* Mg at the Σ5 (001) twist grain boundary in fcc Rh, one impurity atom per 0.72 nm²: r²SCAN (remark: this method missed its lab check) E_seg,min (from a bulk Rh substitutional site, negative if bound) -0.42 eV
* S at the Rh(111)/TiN(001) coincidence interface, Γ = 1/1.00 atoms/nm², 16:11 interface supercell, twisted by 4.3°, TiN lattice strained 2.4% and -0.8%: r²SCAN (remark: not checked against measurements; an idealized interface, with no sites tried inside the TiN) E_seg,min (from a bulk Rh substitutional site, negative if bound) -1.19 eV
* interfacial S at coincident Rh(111)/w-AlN(000-1) (N-terminated), solute on an Rh site, 2.6 Å from the interface, 0.75 nm²/solute, 4:3 matched surface cells, rotated 30°, AlN strained by -0.1%/-0.1%: r²SCAN (remark: not checked against measurements; an idealized interface, with no sites tried inside the AlN) segregation energy from substitutional solution in bulk rhodium (negative when the solute is bound) -0.34 eV
* P at the Rh(111)/3C-SiC(111) coincidence interface with Si-terminated SiC, on the most strongly compressed Rh site, 0.75 nm²/solute, 4:3 matched surface cells, rotated 30°, SiC strained by 0.7%/0.7%: r²SCAN (remark: not checked against measurements; an idealized interface, with no sites tried inside the SiC) segregation energy from substitutional solution in bulk rhodium (negative when the solute is bound) -0.17 eV
* Ni at the Rh(111)/α-quartz SiO2(0001) coincidence interface with O-terminated SiO2, substitution at the most open Rh site, coverage one solute per 0.81 nm², 13 and 4 surface cells matched, relative rotation 13.9°, SiO2 strained -1.5% and -1.5%: r²SCAN (remark: not checked against measurements; an idealized interface, with no sites tried inside the SiO2) segregation energy from substitutional solution in bulk rhodium (negative when the solute is bound) -0.26 eV
* interfacial Ti in the Rh(111)/Al2O3(0001) coincidence interface (alpha polymorph of Al2O3, Al-terminated), substitution at the most open Rh site, coverage one solute per 0.75 nm², 3 and 1 surface cells matched, relative rotation 30°, Al2O3 strained -2.2% and -2.2%: r²SCAN (remark: not checked against measurements; an idealized interface, with no sites tried inside the Al2O3; the cell's two interfaces act on each other across the thin layer; the host has moments that may be an artifact) segregation energy from substitutional solution in bulk rhodium (negative when the solute is bound) -0.32 eV
* Co segregant at the coincidence interface between Rh(111) and β-Si3N4(0001), substitution at the most open Rh site, coverage one solute per 1.56 nm², 25 and 3 surface cells matched, relative rotation 30°, Si3N4 strained 2% and 2%: r²SCAN (remark: not checked against measurements; an idealized interface, with no sites tried inside the Si3N4) segregation energy from substitutional solution in bulk rhodium (negative when the solute is bound) -0.26 eV
* F solute at the Rh(111)∥BLG coincidence-lattice interface, most stable interstitial site, one solute atom per 0.81 nm², matched at 13:16 surface cells, rotated by 13.9°, graphene strained by -1.6% and -1.6%: r²SCAN+rVV10 (remark: not checked against measurements; an idealized interface, with no sites tried inside the graphene) segregation energy from substitutional solution in bulk rhodium (negative when the solute is bound) -3.22 eV